According to r2SCAN+rVV10, Pt adatom on a free-standing 1H-MoS2 monolayer with a V_S2 column vacancy (top and bottom S of the same column missing) (in its adsorbed configuration) has a Bader charge of Pt of -0.38 e, a Hirshfeld moment of Pt of 0.00 μB, a net spin moment of 0 μB and a shortest Pt-Mo distance of 2.61 Å.